DFT results

Si-I, Y interstitial, charge +2, spin 1/2, about C3v symmetry, nucleus: Si with 4 Si at 2.35 to 2.36 Å, 4.55 Å from the atom with the most spin, mean of 3 alike
functional: DD-PBE0 on HSE06 geometries
net spin within the atom's Voronoi cell: 0.005 electrons